* tetradymite-type Bi2Se2Te, 2D sheet, 3-layer-thick film: PET-OMAD-S+D3(BJ) (machine-learned potential) cleavage energy 0.68 J m-2
* BiSbTe3 [R3m, rhombohedral], 2D sheet, 2-layer-thick film: PBE+D3(BJ) cleavage energy 0.47 J m-2
* MoSeTe [R3m, rhombohedral], 2D sheet, 2-layer-thick film: PBE+D3(BJ) cleavage energy 0.65 J m-2
* bismuth telluride Bi2Te3 [R-3m, rhombohedral], 2D sheet, 1 ML: PBE+D3(BJ) cleavage energy 0.45 J m-2
* ordered Zr0.5Ti0.5Se2 [P2/m, monoclinic], 2D sheet, 2-layer-thick film: vdW-DF-C09 (remark: doubtful: it includes the strain energy of another functional's geometry) cleavage energy 0.46 J m-2
* tin platinum sulfide SnPtS4 [P2/m, monoclinic], 2D sheet, 2-layer-thick film: MACE-MPA-0+D3(BJ) (machine-learned potential) cleavage energy 0.49 J m-2
* ordered W0.5Mo0.5S1.5Se0.5 [Cm, monoclinic], 2D sheet, 1 ML: PET-OMat-S+D3(BJ) (machine-learned potential) cleavage energy 0.52 J m-2
* Bi3SbTe6 [Cm, monoclinic], 2D sheet, 2-layer-thick film: PET-OMAD-S+D3(BJ) (machine-learned potential) cleavage energy 0.74 J m-2
* indium telluride InTe [P6_3/mmc, hexagonal], 2D sheet, 2-layer-thick film: PET-OMat-S+D3(BJ) (machine-learned potential) cleavage energy 0.31 J m-2
* niobium tin platinum sulfide NbSnPtS6 [Cm, monoclinic], 2D sheet, 2-layer-thick film: PBE+D3(BJ) cleavage energy 0.45 J m-2
* Sn2AsPCl2 [Pm, monoclinic], 2D sheet, 1 ML: PET-OMat-S+D3(BJ) (machine-learned potential) cleavage energy 0.26 J m-2
* Hf2Se3S3 [Pm], sheet, 3 layers: PET-MAD-S 1.6+D3(BJ) (machine-learned potential) cleavage energy 0.32 J m-2
* niobium molybdenum sulfide NbMoS4 [Cm, monoclinic], 2D sheet, 2-layer-thick film: PBE+D3(BJ) cleavage energy 0.62 J m-2
* MoSeS [C2/m], sheet, 2 layers: PBE+D3(BJ) cleavage energy 0.55 J m-2
* CdCl2-type NiCl2 [R-3m], sheet, 3 layers: PBE+D3(BJ) cleavage energy 0.24 J m-2
* Sb2S3 [Pnma, orthorhombic], 2D sheet, 2-layer-thick film: PBE+D3(BJ) cleavage energy 0.59 J m-2